Computed values

r2SCAN on r2SCAN+rVV10 geometries predicts that intact adsorbed NH3 on amorphous Si$_3$N$_4$ surface bearing 4.3 F nm⁻² and 4.3 NH nm⁻² (adsorbed at an areal density of 0.86/nm²) (remark: one small patch, and a learned potential made the glass; the surface is metastable, as it has a lower form) has a vacuum level (VL) shift due to the adsorbate, referenced to the adsorbate-free surface of -0.70 eV.

hybrid DFT (HSE06) predicts that substitutional C on an O site with added F near the amorphous SiO$_2$/amorphous InGaZnO$_4$ interface (z = 1.7 Å into amorphous InGaZnO$_4$, with z = 0 at interface 1) (remark: one site in one model; shallow levels aren't counted; includes a wider rearrangement of the stack) has a most stable charge state over the full E$_F$ range of the a-InGaZnO$_4$ bandgap of 5 e.

PBEsol on HSE06 geometries gives Y on La's site next to Y on La's site in hexagonal La2O3 in P-3m1 (charge -1, spin 1/2, about C1 symmetry, nucleus: La with 7 O at 2.34 to 2.93 Å, 3.79 Å from the atom with the most spin) (remark: the defect's images may have set the spin's place; the isotropic part lacks core polarization) an A$_{iso}$(¹³⁹La) of 6.55 MHz and a b(¹³⁹La) (A∥ = a$_{iso}$ + 2b) of 5.04 MHz.

r2SCAN + T-matrix and Boltzmann transport predicts that F$_{i}$ in zinc blende Ge$_{0.5}$Si$_{0.5}$ in No. 216 (modeled as ordered, charge state q = +1, no phonon scattering by electrons or holes) (remark: this method missed its lab check on dopants that give free carriers; the real, disordered material conducts heat much less well; rough, as an atom is too loosely held to be harmonic; its structure depends on the supercell's size) has a κ$_{lat}$(300 K) at a defect concentration of 1×10¹⁷ cm⁻³ of 127 W/(m K), a phonon thermal conductivity at 300 K and a defect density of 1 × 10¹⁸ cm⁻³ of 124 W/(m K), a κ$_{ph}$ (T = 300 K, n$_{def}$ = 1 × 10¹⁹ cm⁻³) of 109 W/(m K), a lattice thermal conductivity at 300 K for a defect concentration of 1 × 10²⁰ cm⁻³ of 60.9 W/(m K) and a lattice thermal conductivity at 300 K for a defect concentration of 1 × 10²¹ cm⁻³ of 18.9 W/(m K).

HSE06 on r2SCAN geometries gives an H atom (of a hydroxyl; nearest O at 0.996 and 1.68 Å; its O has Ga at 2.02 Å (which has 5 O), In at 2.16 Å (5 O), In at 2.27 Å (6 O)) at an O vacancy holding two H (charge +2; as one H on metal and a hydroxyl; the missing O was bonded to 2 In, 1 Ga and 1 Zn; nearest metals Zn at 1.8 Å, Ga at 1.9 Å, In at 2.8 Å, In at 2.8 Å and In at 3.2 Å) in amorphous In-Ga-Zn oxide (In:Ga:Zn = 3:2:1) (remark: such values missed their lab check, which had only other elements; a learned potential made the glass) a quadrupolar coupling C_Q(²H) of 0.199 MHz and an EFG asymmetry parameter η of 0.06.

harmonic transition-state theory on rev-vdW-DF2 predicts that the reaction NiCl2* → NiCl* + Cl* on Ni-terminated δ-Ni2Si(100) (axes b < a < c) precovered with 13.4 Si per nm² (1.05 nm² cell) (remark: this method missed its lab check on clean surfaces' barriers; the surface itself rearranges; it may split as it lands; the saddle is mainly another motion than the bond's breaking) has a log10 of the forward rate constant in s⁻¹ at 200 °C of 10.8, a log10 of the forward rate constant in s⁻¹ at 300 °C of 11.0 and a log10 of the forward rate constant in s⁻¹ at 400 °C of 11.2.

TASK gives nitrogen substituted for oxygen near the interface of amorphous Al$_2$O$_3$ with the (001) face of bixbyite In$_2$O$_3$ (in the bixbyite In$_2$O$_3$ region, d = 2.5 Å from interface 1) (remark: one site in one model; a metastable level in HSE06; includes a wider rearrangement of the stack; an unsure charge correction; the same calculation in HSE06 missed its lab check) a thermodynamic charge transition level ε(+4/+3) above the valence-band maximum of bixbyite In$_2$O$_3$ of 1.51 eV.

ωB97X-D3(BJ) gives the homogeneous gas-phase protolytic reaction between In(CH$_3$)I$_2$ and HI producing InI$_3$ and CH$_4$ an entropy of reaction at 298 K and 1 bar of -28.0 J/(mol K) and a ΔZPVE from reactants to products of 11.0 kJ/mol.

r2SCAN on HSE06 geometries predicts that the (Sc$_{Zr}$–H$_{i}$) defect complex in monoclinic zirconium oxide in No. 14 (charge -1, spin 1/2, about C1 symmetry, nucleus: Zr with 7 O at 2.04 to 2.29 Å, 3.39 Å from the atom with the most spin) (remark: this charge is never the stable one) has a Voronoi atomic spin population ρ of 0.053 electrons.

DFT (r2SCAN) predicts that an O atom (bonded to 2 In and 1 Zn; to 2 In and 2 Zn without the defect; 3.93 Å from the defect) at interstitial H (charge -1; as a hydroxyl; nearest metals Zn at 2.4 Å, Zn at 2.4 Å, Zn at 2.5 Å, Zn at 2.8 Å and In at 2.9 Å) in amorphous In-Ga-Zn oxide (In:Ga:Zn = 1:1:2) (remark: not checked against measurements; a learned potential made the glass; it may ionize in a larger cell; metals trap two of the electrons, and in HSE06 such forms are almost never as stable as charge +1; includes a lasting rearrangement of the glass; without the cell's charged background, about 0.2 eV higher per unit of positive charge; with the core hole its sign may differ) has an initial-state O 1s core-level shift (CLS) from the mean O binding energy in the defect-free film of -0.37 eV and an initial-state O 1s core-level shift (CLS) from the same atom's binding energy in the pristine structure of -0.19 eV.

PBEsol ΔSCF on r2SCAN+rVV10 geometries predicts that an O atom (in HMnO; bonded to H and Mn; accepting an H bond from O) of the adsorbed product of the step O-Mn(EtCp)* + H2O → O-Mn(OH)* + EtCpH (earlier: Mn(EtCp)2 binds at O-H and loses EtCp as EtCpH) on α-cristobalite SiO2(101) with 4.9 single silanols per nm² (coverage 0.61 per nm²) (remark: its lab check passed, but had no case like this; the product may have lower forms) has an O 1s binding energy (referenced to the vacuum level of the adsorbate-free surface, calibrated to one measured line) of 537.68 eV and an O 1s binding energy shift relative to the substrate peak of -0.26 eV.

DD-r2SCAN gives Au$_{Hf}$ in ordered Hf$_{0.5}$Zr$_{0.5}$O$_2$ in No. 7 (total spin moment of 1 μB in the -4 charge state and 0 μB in the -5 charge state, with a metastable structure in the -4 charge state) (remark: one charge is never the lowest (negative U); it has rearranged away from the named sites; an unsure charge correction; such values missed their lab check) a vertical photoluminescence energy for electron capture at charge -4 of 1.15 eV and a vertical excitation energy from the defect level to the CBM, initial charge state -5 of 3.38 eV.

LC-ωPBE-D3(BJ)/SMD//B3LYP-D4 gives the aqueous cleavage of the Zn-Se bond of Zn(OH)(H2O)2-SeH (a cluster model of ZnSe) by HF (3 further explicit waters, etchant at 1 mol/L, a path on which the metal first binds the new group) (remark: this method missed its lab check; the metal has fewer neighbors than in many solids, so may react far more easily than its film; the metal may hold too few waters; ωB97M-V's barriers on metals are below measured ones) a free energy of activation ΔG$_{act}$ (25 °C, max. rise from reactants or any prior minimum) of 60.6 kJ/mol and a common logarithm of the transition-state theory (TST) rate per bond per second in 1 molar etchant at 25 °C of 2.2.

LDA on PBEsol geometries gives molybdenum atoms randomly occupying ruthenium lattice sites in ruthenium metal in No. 194 (concentration of 6.2 per 100 host sites) a density of states at the Fermi level of 0.77 states/(eV atom).

TASK gives interstitial O near the interface of SiO2 on Si0.75Ge0.25(001) strained to Si (3.7 Å into the amorphous SiO2 from interface 2, bonded to 1 O + 1 Si at charge 0, bonded to 2 Si at charge -2) (remark: one site in one model; the defect moves or rebonds away from this site; its depth differs with its charge; the same calculation in HSE06 missed its lab check) an effective U for charge state -1 of 1.15 eV.

ωB97M-V//r2SCAN+rVV10 gives the reaction O-H* + Si2Cl6 → O-Si(SiCl3)Cl2* + HCl (first ligand exchange; SiCl3 = trichlorosilyl) on hydroxylated In$_2$O$_3$ (bixbyite) (111), 3.4 bridging OH/nm^2 (lateral cell area of 1.78 nm²) (remark: r2SCAN+rVV10 missed its lab check on barriers; a more strongly bound state lies off this path; other bonds change too) an E$_a$ from the adsorbed state of 0.61 eV.

rev-vdW-DF2 predicts that the band of the W-O stretch of O bonded to C and W (mixed with the symmetric W-C stretch of C bonded to O, Ru and two W; one mode per cell) at the reacting site after the step Ru(dmbd)(CO)3 → Ru(dmbd)(CO)2* + CO* (dmbd = 2,3-dimethylbutadiene) on pristine W(110) (A$_{cell}$ = 1.1 nm²) (remark: not checked against measurements; the product may have lower forms) has an integrated IR absorption intensity per cell, polarised along the surface normal of 0.1 km/mol.

rev-vdW-DF2 predicts that the dissociation of adsorbed AlH$_2$Cl into adsorbed AlHCl and H on the Al/Ru-terminated RuAl(110) surface has an Al–H distance in the transition state, breaking bond of 2.43 Å, an imaginary frequency of the transition state (magnitude, rigid slab) of 368 1/cm, a net adsorbate charge at the transition state from Bader analysis of 0.57 e and a zero-point energy correction to the forward activation energy of -0.04 eV.

HISS predicts that a regular Si-O bond near the interface of HfO2/SiO2 on Si0.75Ge0.25(001) strained to Si (0.5 Å into the amorphous SiO2 from interface 1, the upper (001) face of Si0.75Ge0.25 against SiO2, total charge 0, reaction: Si-O + H2O → Si-OH + H-O) (remark: one path at one site in one model; the molecule starts bonded to another atom; may include a change elsewhere in the stack; the end differs between HSE06 and r2SCAN; not checked against measurements) has a reaction energy (negative = exothermic) of 1.63 eV.

DFT-PBEsol predicts that Ag diffusing interstitially in bixbyite scandium(III) oxide (path: the lowest for long-range travel, charge +1) (remark: a rival form or path lies close; not checked against measurements) has a lowest principal component of the activation elastic dipole tensor, transition state minus the orientation average of the ground state (positive if the crystal expands) of -1.6 eV, a middle eigenvalue of ΔP = P$_{saddle}$ − ⟨P$_{ground}$ state⟩, with ⟨ ⟩ the average over orientations (positive for lattice expansion) of 5.3 eV and a highest principal value of the activation elastic dipole tensor (saddle point minus orientation-averaged ground state, positive for expansion) of 8.9 eV.

r2SCAN-D4//ωB97X-D3(BJ) gives the reactant complex of the gas-phase abstraction Nb((CH3)3CN)(N(CH3)2)3 + CH3 → Nb(CH3C(CH2)(CH3)N)(N(CH3)2)3 + CH4 (spin doublet) (remark: not checked against measurements) a H$_{rel}$ (298 K, separated reactants as zero) of -4.5 kJ/mol.

r2SCAN with half a core hole gives an O atom (neighbours Ga at 1.84 Å (which has 4 O), In at 2.08 Å (5 O), In at 2.19 Å (5 O); 2.13 Å from the defect) at an O vacancy (charge +2; the missing O was bonded to 2 In and 1 Ga; nearest metals Ga at 2.0 Å, In at 2.3 Å, In at 2.6 Å, Ga at 2.9 Å and Ga at 3.7 Å) in amorphous In-Ga oxide (In:Ga = 2:1) (remark: such values missed their lab check; a learned potential made the glass) a ΔE$_{onset}$ (O K-edge XAS, relative to the same atom without the defect) of -0.16 eV and an O K-edge absorption centroid shift relative to the same atom without the defect of -0.46 eV.

DFT (LDA) gives ZrO$_2$ (polar orthorhombic Pca2₁) doped with Ba on 6.25% of the cation sublattice and charge-balanced by vacancies on 3.12% of O sites (film orientation (001), biaxial strain +2%, one Zr$_{30}$Ba$_2$O$_{62}$ SQS, switching path: uniform, via Pbcm, oxygen through the cation planes) (remark: the same calculation in r2SCAN+rVV10 missed its lab check; real films switch at far lower fields) an ideal coercive field from the steepest point of the switching energy profile, forward of 14.6 MV/cm and a theoretical intrinsic coercivity from the steepest slope of the polarization-reversal path, backward of 14.7 MV/cm.

DFT (r2SCAN) gives an O atom (neighbours Ga at 1.83 Å (which has 5 O), Ga at 1.99 Å (6 O), In at 2.14 Å (5 O), In at 2.36 Å (5 O); 2.85 Å from the defect) at an O vacancy (charge 0; the missing O was bonded to 4 In; nearest metals In at 1.7 Å, In at 2.3 Å, In at 2.6 Å, In at 2.7 Å and Ga at 2.9 Å) in amorphous In-Ga oxide (In:Ga = 3:1) (remark: such values missed their lab check; a learned potential made the glass; it may ionize in a larger cell) a C_Q (e²qQ/h) of ¹⁷O of 2.96 MHz and an EFG asymmetry parameter η of 0.29.